{"formula": "HfN", "sg": "Fm-3m", "case": "Mn interstitial (Mn_{i})", "xc": "RPBE on r²SCAN geometries", "remark": "not checked against measurements", "Mn defect formation energy (reference: elemental bulk Mn) [eV]": 7.16}